We ran TASK on C5H7I2N5 [Pnma, no. 62] and found that its electron band mass is 3.86 m0. When BaSrTi2O6 [P4mm, no. 99] (under biaxial strain of -0.8% in the (001) plane) is calculated with r2SCAN meta-GGA, the volume per atom is 12.4 Å^3/atom. We ran DFT-LDA on La3Ni2N6 [I4/mmm] (remark: not the ground state; doubtful) and found that its calculated E_g is 0.00 eV. When MgFeCu2N [P4/mmm] is calculated with TM, the formation energy is 0.16 eV/atom. We ran DFT-LDA on La2CuN3 [Immm, no. 71] and found that its mean density of states in a window of roughly ±0.2 eV centred on E_F is 0.697 states/eV per atom and its largest atomic spin magnetic moment is 0.070 μ_B. We ran r2SCAN meta-GGA on Zr6FeNi [I4/mmm, no. 139] and found that its volume per atom is 19.7 Å^3/atom. When Cd2Gd [Fd-3m, no. 227] is calculated with DFT (PBEsol), the mean density of states in a window of roughly ±0.2 eV centred on E_F is 1.066 states/eV per atom, the spin polarization near the Fermi level is 20.02 % and the largest atomic spin magnetic moment is 6.911 μ_B. We ran BEEF-vdW on CeSb5 [C2/m, no. 12] and found that its formation energy is -0.24 eV/atom. We ran DFT (PBEsol) on SbNiCl6 [R-3] (at 3 GPa) and found that its mean density of states in a window of roughly ±0.2 eV centred on E_F is 0.334 states/eV per atom, its spin polarization near the Fermi level is -31.33 % and its largest atomic spin magnetic moment is 1.073 μ_B. When Nb2PdSe4 [C2/m] is calculated with DFT (PBEsol), the compression modulus is 97 GPa. We ran r2SCAN meta-GGA on RhPtAl2 [P4/mmm] and found that its reflectivity at 589 nm is 41.90 %, its RI at 589 nm is 2.054, its 589 nm extinction coefficient is 2.194, its RI at 193 nm is 2.214 and its 193 nm extinction coefficient is 1.467. We ran DFT-LDA on In5AlAs6 [Pm, no. 6] (remark: doubtful: it includes the strain energy of another functional's geometry) and found that its formation energy is -0.24 eV/atom. We ran HSE06 hybrid DFT on Pb3HgTe4 [P-1, no. 2] (P-1 site ordering) (remark: doubtful: it includes the strain energy of another functional's geometry) and found that its ΔE relative to the C2/m configuration is -1.508 meV atom⁻¹. When Li3TaSSe3 [R3m] is calculated with DFT (PBEsol), the volume per atom is 29.2 Å^3/atom. When Au2GeTe3 [Imm2] is calculated with HLE17, the mean density of states in a window of roughly ±0.2 eV centred on E_F is 0.237 states/eV per atom. We ran MACE-MPA-0 (machine-learned potential) on Ba2AuN [R3m, no. 160] and found that its lowest optical phonon frequency at Γ (imaginary shown as negative) is 48.18 cm^-1. We ran LDA (VWN) on PtNi5 [P-62m, no. 189] and found that its calculated E_g is 0.00 eV. We ran HSE06 hybrid DFT on Zr4Rh4SbAs3 [P-43m, no. 215] (-1.5% axial strain in the [001] direction) and found that its ρ is 8.242 g/cc, its ⟨d_NN⟩ is 2.628 Å, its distance from antimony to the closest atom in its first coordination shell is 2.671 Å, its distance from antimony to the furthest atom in its first coordination sphere is 2.671 Å and its mean transverse normal strain is 0.520 %. We ran WC on ScInPbCl6 [P312, no. 149] (remark: doubtful) and found that its hole effective mass m_h* harmonically averaged over directions is 2.085 m0. When TiWS2Se2 [P-3m1, no. 164] is calculated with optB88-vdW, the mean density of states in a window of roughly ±0.4 eV centred on E_F is 0.287 states/eV per atom. When ordered InP0.6Sb0.4 [Imm2, no. 44] is calculated with PET-MAD-S 1.6 (machine-learned potential), the volume per atom is 29.0 Å^3/atom. When PdPtSn2S6 [Cm] is calculated with r2SCAN-L, the calculated direct band gap is 1.500 eV. When BaCaMn4P4 [Pm, no. 6] is calculated with PET-OMat-S (machine-learned potential), the arithmetic mean of the Voigt and Reuss shear moduli is 29.57 GPa, the Hill Young's modulus E_H is 75.61 GPa, the Hill-averaged Poisson ratio is 0.279, the v_L (polycrystal) is 4.491 km/s, the transverse acoustic velocity v_T in polycrystalline form is 2.488 km/s and the elastic Debye temperature θ_D is 314.2 K. When Pb4Zn2N2AsP [Pm, no. 6] is calculated with mBEEF (remark: doubtful: it includes the strain energy of another functional's geometry), the formation energy is 0.19 eV/atom.